PBE gives NaAg7O4 [R-3m, no. 166] a calculated energy gap of 0.6 eV.
r²SCAN gives 2H-SiC [P63mc] (+1.5% biaxial strain in the (0001) plane, other dimensions held) a calculated energy gap of 2.8 eV. In the lab, unstrained SiC (2H, P63mc) shows a band gap of 3.3 eV (298 K, indirect, approximate).